Calculated properties

Compound; Method; ΔE vs. initial structure [eV]
Si: silicon with 1 P and 2 Sb added, and 4 Si removed, in charge state +2, structure 09649b; PBEsol; 0.90